Calculated properties

1. zircon (ZrSiO4), +4.5% biaxial strain in the (110) plane, other dimensions held: DFT-r2SCAN calculated lowest direct bandgap 4.864 eV